Simulation summary

- OSc6Sn2 (space group Fm-3m, No. 225): hybrid DFT (HSE06) minimum optical phonon frequency ω_min at the Γ point (imaginary modes negative) 101.0 cm^-1
- Ga2Te2BrI (space group Cm), on the lattice of Al2Te2BrI: optPBE-vdW minimum optical phonon frequency ω_min at the Γ point (imaginary modes negative) 30.60 cm^-1
- BaMg6Al2 (space group P4/mmm): PET-OMat-S (machine-learned potential) minimum optical phonon frequency ω_min at the Γ point (imaginary modes negative) 95.53 cm^-1
- AuCu4Zr (space group F-43m, No. 216), -0.8% biaxial strain in the (111) plane: DFT-PBEsol minimum optical phonon frequency ω_min at the Γ point (imaginary modes negative) 108.0 cm^-1
- ordered CdSnS1.5Se0.5 (space group R3m, No. 160): PET-OMAD-S (machine-learned potential) minimum optical phonon frequency ω_min at the Γ point (imaginary modes negative) 51.48 cm^-1
- BiI2O2Sc (space group P4mm, No. 99): rVV10 minimum optical phonon frequency ω_min at the Γ point (imaginary modes negative) 19.08 cm^-1
- Cu2GaMn (space group P4/mmm, No. 123): DFT (r2SCAN) (remark: not the ground state) minimum optical phonon frequency ω_min at the Γ point (imaginary modes negative) 146.9 cm^-1
- Nb2O5 (space group C2/m, No. 12), +3% uniaxial strain along [001]: DFT (r2SCAN) minimum optical phonon frequency ω_min at the Γ point (imaginary modes negative) 86.71 cm^-1, direction-averaged optical dielectric constant 3.917, orientationally averaged refractive index in the long-wavelength limit 1.979; vs experimental value: unstrained Nb2O5 (B, C2/c): refractive index = 2.64 (at 632.8 nm)
- Cl6CsSb (space group R-3, No. 148), -1.2% biaxial strain in the (0001) plane: DFT (r2SCAN) minimum optical phonon frequency ω_min at the Γ point (imaginary modes negative) 44.36 cm^-1, direction-averaged optical dielectric constant 2.932, orientationally averaged refractive index in the long-wavelength limit 1.712, signed birefringence (n_ε − n_ω) 0.019
- ordered Cd0.75Zn0.25S0.5Te0.5 (space group P3m1, No. 156), at 3 GPa: DFT-PBEsol minimum optical phonon frequency ω_min at the Γ point (imaginary modes negative) 17.79 cm^-1
- spinel CdIn2O4 (space group Fd-3m), +0.5% uniaxial strain along [001]: DFT-PBEsol minimum optical phonon frequency ω_min at the Γ point (imaginary modes negative) 81.94 cm^-1
- Al2C2Hf3V (space group P3m1, No. 156): DFT-PBEsol minimum optical phonon frequency ω_min at the Γ point (imaginary modes negative) 60.86 cm^-1